Computed values

Within PET-OMAD-S (machine-learned potential), neutral V<sub>N</sub> (next to 4 Nb and 2 Ta) in orthorhombic TaNb<sub>3</sub>N<sub>4</sub> (tantalum niobium nitride) in Pmm2 (32-atom supercell, referenced to the pure elements) is found to have a defect formation enthalpy ΔH<sub>f</sub> of 3.86 eV.